Calculated properties

At the BLYP level, Ni2Al [I4/mmm] (on the lattice of Pt2Al) shows a DOS near E_F (about ±0.2 eV) of 0.656 states/eV per atom and an average Fermi velocity of 3.980 10⁵ m/s.
At the PBEsol level, cubic IrPb2 [Fm-3m] shows an average volume per atom of 24 Å³/atom.
According to HSE06, tetragonal Ru2CuNi [P4mm] (remark: doubtful: it includes the strain energy of another functional's geometry) has an E_form of 0.3 eV/atom.
According to r2SCAN, SrMgAu2Ga2 [P-3m1] has an E_form of -0.6 eV/atom.
At the r2SCAN level, Ca2PbSnO6 [P21/c] shows a static ε_r of 23.
According to SevenNet-l3i5 (machine-learned potential), monoclinic Cs2Rb4OTe2 [C2/m] has a highest Γ-point phonon frequency of the simulation cell of 218.2 cm-1 and an alloy formation enthalpy from the P-3m1 parent compounds Cs6OTe2 and Rb6OTe2 of 2.173 meV atom⁻¹.
According to HSE06, rhombohedral LaScO2 [R-3m] has an average volume per atom of 19 Å³/atom.
According to PET-OMAD-S (machine-learned potential), trigonal TiSi2C3 [P3m1] has an average volume per atom of 11 Å³/atom.
At the HSE06 level, cubic Rb2AgAsF6 [Fm-3m] shows a calculated minimum direct band gap of 4.693 eV.
At the PBEsol level, rhombohedral Ta2ZnGa3 [R-3m] shows a lowest zone-center optical phonon frequency (negative if imaginary) of 47.12 cm-1, a basal-plane resistivity due to electron-phonon scattering at 300 K of 16.34 μΩ-cm, a c-axis electron-phonon resistivity at 300 K of 18.21 μΩ-cm, an EPC constant λ of 0.255 and an electron mean free path at 300 K of 11.77 nm.
According to PBEsol, CuAgZnSiSTe3 [P1] (-0.8% biaxial strain in the (001) plane) (remark: without LO-TO splitting) has a highest optical phonon frequency at Γ of 422 cm-1.
At the PBEsol+D3(BJ) level, tetragonal Li3AgCl4 [I-42m] (remark: doubtful) shows a harmonic mean of the directional hole effective masses of 2.756 mₑ.
At the HSE06 level, monoclinic BaHfP2O8 [C2/m] shows a calculated E_gap of 6.7 eV.
According to r²SCAN+D3(BJ), tetragonal CaC4Se4 [I41/amd] (remark: doubtful) has a static ε_r of 10.
At the PBEsol level, chalcopyrite magnesium silicon phosphide [I-42d] (remark: without LO-TO splitting) shows a highest optical phonon frequency at Γ of 480 cm-1.
At the r2SCAN level, D022 NbPd3 [I4/mmm] (+5.4% shear, axes [110] and [001]) shows a calculated E_gap of 0.0 eV.